{"compound": "Zr2BSe", "space_group": "R-3m", "system": "no spin", "method": "r2SCAN", "formation energy [eV atom⁻¹]": -1.20}
{"compound": "intermetallic V4Al", "space_group": "I4/mmm", "system": "no spin", "method": "r2SCAN", "formation energy [eV atom⁻¹]": -0.12}